Simulation summary

WC run on NbWTe3S, two-dimensional (2D) nanosheet (remark: doubtful: it includes the strain energy of another functional's geometry) finished: mixing enthalpy ΔH_mix with respect to NbWS4 and NbWTe4 in the same 2D structure = 20.37 meV per atom
DFT (LDA) run on NbWTe2S2, two-dimensional (2D) nanosheet finished: mixing enthalpy ΔH_mix with respect to NbWS4 and NbWTe4 in the same 2D structure = -12.71 meV per atom